DFT results

triclinic Ag₁₀Pd₇Cu (No. 1), well-separated dopants | r2SCAN+SOC | density of states within about 0.4 eV of the Fermi level 0.334 states/eV per atom
monoclinic ordered Sn₀.₄Ge₀.₆ (No. 5), Si atom occupying a Sn lattice site (Si_Sn) (next to 2 Ge and 2 Sn), on 1 of 12 sublattice sites | GGA-PBEsol | substitution energy 0.2 eV
cubic La₂BaO₄ (No. 227), Sr atom occupying a Ba lattice site (Sr_Ba), on 1 of 4 sublattice sites | evGW@r2SCAN | calculated widest gap near the Fermi level 5.331 eV | calculated gap between filled and empty levels 5.331 eV
trigonal W₅V₂C₂N₅ (No. 156), Ti atom occupying a W lattice site (Ti_W) (site 3 of 5), dopant: Ti, 20% | GGA-PBEsol | density of states within about 0.4 eV of the Fermi level 0.433 states/eV per atom
orthorhombic Ti₂HfB₄ (No. 71), vanadium atom occupying a Ti lattice site, on 1 of 10 sublattice sites | r2SCAN+SOC (remark: doubtful: it includes the strain energy of another functional's geometry) | substitution energy 0.2 eV
V₃WSe₈, neutral missing Se atom (Va_Se) (site 4 of 4) in a sheet, 36-atom supercell | r²SCAN (remark: doubtful) | work function 5.3 eV
tetragonal Ru₃WSi₂ (No. 123) | r²SCAN | density of states within about 0.2 eV of the Fermi level 0.332 states/eV per atom
FrRbMnF6 (F-43m), neutral Rb-on-Fr antisite, 36-atom cell, from the pure elements | HSE (remark: doubtful: it includes the strain energy of another functional's geometry) | formation energy -0.3 eV